First-principles data

According to r²SCAN+rVV10, ScSbTe$_3$ (space group Fddd, orthorhombic) has a net moment of 0.0 μB per atom.

According to r²SCAN, Mg$_7$Li$_2$H$_8$Te$_4$ (space group I$\bar{4}$, tetragonal) has a density of 2.79 g/cm³, an energy above competing phases of 109 meV/atom and a cohesive energy of 2.56 eV/atom.

According to r²SCAN, Mg$_8$YLi (space group P3m1, trigonal) has an energy of formation of 0.0 eV per atom.

According to r²SCAN, GaPON$_2$ (space group Cc, monoclinic) (temperature: 300, grain: 20) has a lattice thermal conductivity along c at 300 K by the Boltzmann equation in r2SCAN of 30.12 W/(m K).

At the HSE06 level, Ge7Si5 (space group P31m) shows a volume of 22 Å³ per atom.

According to a learned potential, quasi-harmonic to first order, on a structure that the potential relaxed and DFT didn't, Co5Be3GeSi (space group R3m) has a thermal expansion along c at 300 K by a learned potential of 9.7 10⁻⁶/K.

According to Meep, on r²SCAN, Th$_{10}$Ga$_5$Pd$_{17}$O$_{18}$ (space group I4/mmm, tetragonal) has a wire-grid extinction ratio at 193 nm of 42.6 dB and a wire-grid transmittance at 193 nm of 28 %.

According to r²SCAN+rVV10, a (101) slab of (C$_2$H$_6$)(CH$_4$)(HCl)$_2$(PCl$_2$F) (space group P1, triclinic) has a surface energy of 0.1 J/m².

According to LDA, AlNb$_4$Ti (space group P4/mmm, tetragonal) has a net moment of 0.0 μB per atom.

According to HSE06, rutile germanium dioxide has a calculated band gap of 3.7 eV. When GeO2 (P42/mnm) is measured, the band gap is 4.68 eV (rutile).

According to r²SCAN, InCd$_{14}$Na (space group Amm2, orthorhombic) has a highest vibration at Γ, without the longitudinal shift of 244 cm⁻¹ and a lowest optical vibration of -13 cm⁻¹.

According to r²SCAN's bands fitted to HSE06's (with spin-orbit coupling), rutile ZnF2 (space group P42/mnm) (temperature: 900, bands: hse06, carriers: holes, doping: 19) has a band gap of the bands used, in HSE06 with spin-orbit coupling of 6.14 eV.

According to r²SCAN, intrinsic part, bands filled at 300 K, PaC (space group Fm-3m) has a spin Hall conductivity in r2SCAN of -99 ħ/e S/cm and a spin Hall conductivity in r2SCAN with the spin along its own flow of 0 ħ/e S/cm.

At the HSE06 level, WInCsO$_4$BrCl (space group P$\bar{1}$, triclinic) shows an energy of formation of -1.9 eV per atom.

According to r²SCAN+rVV10, Rb6PdH2 (space group C2/m) has an energy of formation of -0.1 eV per atom.

At the r²SCAN+U level, CuZnO2 (space group P42/mmc) shows a calculated least direct gap of 1.78 eV.

According to r²SCAN+U, Ta$_3$TiCu$_2$O$_{11}$ (space group Cc, monoclinic) has a density of 7.23 g/cm³ and an energy above competing phases of 79 meV/atom.

According to r²SCAN, Ti2Mo2In (space group I4/mmm) has a volume of 17 Å³ per atom.

At the DD-r²SCANH with spin-orbit coupling level, TlKSe (space group P2$_1$/m, monoclinic) shows an excess of the least direct gap over the band gap by DD-r2SCANH of 0.19 eV.

At the r²SCAN+rVV10 level, K2Ge2O3 (space group I213) shows a density of 3.59 g/cm³, an energy above competing phases of 56 meV/atom and a cohesive energy of 4.28 eV/atom.

According to r²SCAN+U, a LiCrC$_2$O$_6$(0001) slab (space group R$\bar{3}$, rhombohedral) (remark: may be polar) has a surface energy of 1.1 J/m².

At the r²SCAN+rVV10 level, Ag$_2$Ba (space group P6/mmm, hexagonal) shows a net moment of 0.0 μB per atom.

At the r²SCAN level, a GaInZnCo(100) slab (space group P4$_2$nm, tetragonal) (no spin) shows a surface energy of 1.2 J/m².

According to HSE06, TlNbO2F2 (space group Amm2) has a calculated least direct gap of 5.00 eV.